Calculated properties

When the (010) surface of RhCo (space group Amm2) (7.4 Å film) is calculated with MACE-MPA-0 (machine-learned potential), the surface energy is 2.27 J/m2.

When the (100) surface of ScAlO3 (space group C2/m) (6.2 Å film) is calculated with SevenNet-l3i5 (machine-learned potential), the surface energy is 0.51 J/m2.

We ran PBE on the (010) face of monoclinic GeSi<sub>2</sub>N<sub>4</sub> (space group P2<sub>1</sub>/m) (film thickness 7.5 Å) and found that its surface energy is 2.36 J/m2.

When the (001) surface of HfP (space group Fm-3m) (15.7 Å film) is calculated with WC (remark: doubtful: it includes the strain energy of another functional's geometry), the surface energy is 0.93 J/m2.

When the (110) face of monoclinic CuP<sub>2</sub> (space group P2<sub>1</sub>/c) (film thickness 3.5 Å) is calculated with PBEsol, the surface energy is 0.87 J/m2.

We ran WC on the (010) face of monoclinic ordered GeSe<sub>0.5</sub>Te<sub>0.5</sub> (space group Cm) (film thickness 10.1 Å) (remark: doubtful: it includes the strain energy of another functional's geometry) and found that its surface energy is 0.49 J/m2.

We ran PBE on the (11-20) face of rhombohedral Li<sub>4</sub>CaMgSi<sub>2</sub> (space group R3m) (film thickness 4.5 Å) (remark: doubtful: it includes the strain energy of another functional's geometry) and found that its surface energy is 0.66 J/m2.

When the (10-10) surface of BaZnO2 (space group P3121) (6.8 Å film) is calculated with vdW-DF-C09 (remark: doubtful: it includes the strain energy of another functional's geometry), the surface energy is 1.27 J/m2.

We ran PBE on the (110) face of B2 NiAl (space group Pm-3m) (film thickness 12.3 Å) and found that its surface energy is 1.59 J/m2.

We ran r2SCAN on the (100) face of ThCr2Si2-type BaPd<sub>2</sub>As<sub>2</sub> (space group I4/mmm) (film thickness 4.5 Å) (remark: doubtful: it includes the strain energy of another functional's geometry) and found that its surface energy is 0.66 J/m2.

We ran PBE on the (11-20) surface of AgGaSbCl (space group R3m) (4.4 Å film) and found that its surface energy is 0.18 J/m2.

When the (11-20) face of hexagonal TaP (space group P-6m2) (film thickness 6.6 Å) is calculated with LDA (remark: doubtful: it includes the strain energy of another functional's geometry), the surface energy is 2.88 J/m2.

When the (0001) face of trigonal Fe<sub>2</sub>PtNi<sub>9</sub> (space group P-3m1) (film thickness 12.4 Å) is calculated with EAM (force field), the surface energy is 1.71 J/m2.

We ran LDA on the (001) surface of K (space group Im-3m) (13.0 Å film) and found that its surface energy is 0.27 J/m2. Experiment gives K (Im-3m) a mean surface energy of 0.12 J/m².

We ran EAM (force field) on the (110) face of cubic TaWMo<sub>2</sub> (space group Fm-3m) (film thickness 9.1 Å) and found that its surface energy is 2.29 J/m2.

When the (11-20) face of rhombohedral V<sub>2</sub>CO (space group R-3m) (film thickness 7.3 Å) is calculated with SevenNet-l3i5 (machine-learned potential), the surface energy is 2.12 J/m2.

When the (11-20) face of WC-type VN (film thickness 6.8 Å) is calculated with SevenNet-l3i5 (machine-learned potential), the surface energy is 2.97 J/m2.

When the (001) surface of wilkmanite (Ni3Se4) (space group C2/m) (5.3 Å film) is calculated with PBEsol, the surface energy is 0.85 J/m2.

We ran non-SCC DFTB (tight binding) on the (010) face of orthorhombic Si<sub>2</sub>C (space group C222<sub>1</sub>) (film thickness 3.7 Å) (remark: doubtful) and found that its surface energy is 0.58 J/m2.

We ran PET-MAD-S 1.6 (machine-learned potential) on the (0001) face of corundum-type Ga<sub>2</sub>O<sub>3</sub> (film thickness 9.1 Å) and found that its surface energy is 1.21 J/m2.

When the (110) face of rock-salt InN (film thickness 9.9 Å) is calculated with r2SCAN, the surface energy is 1.80 J/m2.

When the (0001) face of hexagonal close-packed Ag (film thickness 9.4 Å) is calculated with LDA (remark: doubtful: it includes the strain energy of another functional's geometry), the surface energy is 1.16 J/m2. Measurements on Ag (Fm-3m) find a mean surface energy of 1.14 J/m² (crystal-vapor).

We ran PBE+rVV10L on the (001) surface of C54 TiSi2 (space group Fddd) (8.6 Å film) (remark: doubtful: it includes the strain energy of another functional's geometry) and found that its surface energy is 2.19 J/m2.

We ran PBE on the (110) face of cubic ZrPtSi (space group F-43m) (film thickness 4.3 Å) (remark: doubtful: it includes the strain energy of another functional's geometry) and found that its surface energy is 1.88 J/m2.